Calculated properties

K2YBiTe4 in P2/m by r2SCAN + SOC => valence spin splitting 0.00 meV, valence spin splitting coefficient α 0.00 eV Å, conduction spin splitting 0.00 meV, conduction spin splitting coefficient α 0.00 eV Å
Cs2GeSe3 in C2/m by r2SCAN + SOC => valence spin splitting 0.00 meV, valence spin splitting coefficient α 0.00 eV Å, conduction spin splitting 0.00 meV, conduction spin splitting coefficient α 0.00 eV Å
MgH4C4O6 in I222 by r2SCAN + SOC => valence spin splitting 0.00 meV, conduction spin splitting 0.00 meV
K2PtC2 in P-3m1 by r2SCAN + SOC => valence spin splitting 0.00 meV, valence spin splitting coefficient α 0.00 eV Å, conduction spin splitting 0.00 meV, conduction spin splitting coefficient α 0.00 eV Å
PbHfCl6 in P-31c by r2SCAN + SOC => valence spin splitting 0.00 meV, valence spin splitting coefficient α 0.00 eV Å, conduction spin splitting 0.00 meV, conduction spin splitting coefficient α 0.00 eV Å
YBiMoO6 in P-31c by r2SCAN + SOC => valence spin splitting 0.00 meV, valence spin splitting coefficient α 0.00 eV Å, conduction spin splitting 0.00 meV, conduction spin splitting coefficient α 0.00 eV Å
PbSeO3 in P21/c by r2SCAN + SOC => valence spin splitting 0.00 meV, valence spin splitting coefficient α 0.00 eV Å, conduction spin splitting 0.00 meV, conduction spin splitting coefficient α 0.00 eV Å
C12H11NO6 in P-1 by r2SCAN + SOC => valence spin splitting 0.00 meV, valence spin splitting coefficient α 0.00 eV Å, conduction spin splitting 0.00 meV, conduction spin splitting coefficient α 0.00 eV Å
K(H2S)(SH) in Cmc21 by r2SCAN + SOC => valence spin splitting 0.00 meV, conduction spin splitting 1 meV
NaInGe2Cl8 in P-1 by r2SCAN + SOC => valence spin splitting 0.00 meV, valence spin splitting coefficient α 0.00 eV Å, conduction spin splitting 0.00 meV, conduction spin splitting coefficient α 0.00 eV Å
Ba4BiInO8 in Cmmm by r2SCAN + SOC => valence spin splitting 0.00 meV, valence spin splitting coefficient α 0.00 eV Å, conduction spin splitting 0.00 meV, conduction spin splitting coefficient α 0.00 eV Å
CaSnV2O8 in C2/m by r2SCAN + SOC => valence spin splitting 0.00 meV, valence spin splitting coefficient α 0.00 eV Å, conduction spin splitting 0.00 meV, conduction spin splitting coefficient α 0.00 eV Å
MgZn2WO6 in R3 by r2SCAN + SOC => valence spin splitting 16 meV, conduction spin splitting 14 meV, conduction spin splitting coefficient α 0.22 eV Å
Mg2InNbN4 in Pmn21 by r2SCAN + SOC => valence spin splitting 0.00 meV, conduction spin splitting 0.00 meV
La3CuSnSe7 in P63 by r2SCAN + SOC => valence spin splitting 94 meV, valence spin splitting coefficient α 0.52 eV Å, conduction spin splitting 1 meV
Cs2SnS3 in C2/m by r2SCAN + SOC => valence spin splitting 0.00 meV, valence spin splitting coefficient α 0.00 eV Å, conduction spin splitting 0.00 meV, conduction spin splitting coefficient α 0.00 eV Å